compound	symmetry	method	result	experimental value
Sn2P2S6	Pc	r2SCAN+rVV10	calculated density 3.50 g/cm³; energy above the lowest-energy combination of other phases -26 meV per atom; cohesive energy 3.68 eV per atom	density = 3.56 g/cm³
iron phosphorus trisulfide (FePS$_3$)	C2/m, No. 12	r2SCAN+rVV10	calculated density 3.14 g/cm³	density = 3.1 g/cm³ (X-ray density, X-ray diffraction)